Calculated properties

r2SCAN+rVV10 gives the (210) surface of Tl4SI2 (Pbam) (remark: perhaps lowered by a distortion) a surface formation energy of 0.25 J/m².
r2SCAN predicts that the (110) face of AlGaFe₂ (Pmmm) has a surface formation energy of 1.73 J/m².
r2SCAN+rVV10 predicts that the (121) face of K₂P₂S₆ (Immm) has a surface formation energy of 0.20 J/m².
r2SCAN predicts that the (110) face of Sn₂Cd₂As₃N (C2) has a surface formation energy of 0.60 J/m².
r2SCAN gives the (110) face of NbTiAlO₆ (Pc) a surface formation energy of 1.10 J/m².
r2SCAN+rVV10 predicts that the (001) surface of OsPS (P21/c) has a surface formation energy of 1.77 J/m².
r2SCAN gives the (021) face of TiZr₃Pb₄O₁₂ (Pm) a surface formation energy of 0.99 J/m².
r2SCAN gives the (112) face of Si₂BP (I4̄2d) a surface formation energy of 1.66 J/m².
r2SCAN predicts that the (111) face of V₄CuLi₃O₁₂ (C2) has a surface formation energy of 0.40 J/m².
r2SCAN gives the (210) face of Sn₂Rh₂Pr₃ (Pbcm) (remark: perhaps lowered by a distortion) a surface formation energy of 1.05 J/m².
r2SCAN+rVV10 predicts that the (102) face of chalcopyrite GaCuSe₂ (I4̄2d) has a surface formation energy of 0.62 J/m².
r2SCAN gives the (013) face of Au₃Rh₃Sc₂ (Pmmm) a surface formation energy of 1.87 J/m².
r2SCAN predicts that the (001) face of MgCaSi (Pnma) has a surface formation energy of 0.93 J/m².
r2SCAN+D4 gives the (201) face of C₂ONSF (Pca2₁) a surface formation energy of 0.12 J/m².
r2SCAN gives the (211) face of CdAu₂La₂ (P4/mbm) a surface formation energy of 0.87 J/m².
r2SCAN gives the (001) surface of Sr3Ti2O6 (I4/mmm) a surface formation energy of 0.72 J/m².
r2SCAN+rVV10 gives the (131) face of SnGa₂SiS₆ (Fdd2) a surface formation energy of 0.45 J/m².
r2SCAN predicts that the (001) face of Zn₄Rh₃Ni (P4/mmm) (nonmagnetic calculation) has a surface formation energy of 2.02 J/m².
r2SCAN predicts that the (010) face of Au₃PSe₄ (Pmn2₁) (remark: perhaps lowered by a distortion) has a surface formation energy of 0.06 J/m².
r2SCAN gives the (100) face of InNiDy₄ (F4̄3m) (nonmagnetic calculation) a surface formation energy of 1.24 J/m².
r2SCAN+rVV10 gives the (112) face of AsCl₃ (P2₁2₁2₁) a surface formation energy of 0.14 J/m².
r2SCAN predicts that the (111) face of CuAl2-type Cr₂B (nonmagnetic calculation) has a surface formation energy of 3.92 J/m².
r2SCAN+rVV10 predicts that the (20-1) surface of Pd3Te4 (C2/m) has a surface formation energy of 0.44 J/m².
r2SCAN gives the (150) face of PtLaSi₂ (Cmcm) a surface formation energy of 1.30 J/m².
r2SCAN+rVV10 predicts that the (101̄5) face of Mo₂SeS₃ (P3m1) (remark: may be polar) has a surface formation energy of 1.19 J/m².
r2SCAN gives the (101̄) face of CoMnSi₂ (P2₁) a surface formation energy of 1.87 J/m².
r2SCAN predicts that the (213̄1) face of InAsO₃ (R3m) has a surface formation energy of 0.87 J/m².
r2SCAN+rVV10 gives the (210) face of orthorhombic MgSiN₂ (remark: may be polar) a surface formation energy of 2.52 J/m².
r2SCAN gives the (022̄1) face of Sc₂TeSe (R3m) a surface formation energy of 0.79 J/m².
r2SCAN predicts that the (312) surface of Ta2Si (I4/mcm) has a surface formation energy of 2.80 J/m².
r2SCAN gives the (011̄1) face of Al₂V₄CN (P3̄m1) a surface formation energy of 2.35 J/m².
r2SCAN gives the (01-12) surface of Ba2LuBiO6 (R-3) a surface formation energy of 1.08 J/m².